First-principles data

## Cu [Fm-3m], cleavage through a sheet of Mg on Cu sites in the (111) plane, 4.52 Mg per nm² or 1 per 4 primitive cells of the plane, neutral cell, cut between atomic planes 2.06 Å apart
r2SCAN results
unrelaxed separation energy at an opening displacement of 2.2 Å: 2.672 J m⁻²
unrelaxed cleavage energy at full separation: 2.925 J m⁻²

## Al [Fm-3m], cleavage through a sheet of Pt on Al sites in the (111) plane, 3.63 Pt per nm² or 1 per 4 primitive cells of the plane, neutral cell, cut between atomic planes 2.30 Å apart
r2SCAN results
unrelaxed cleavage energy at full separation: 1.994 J m⁻²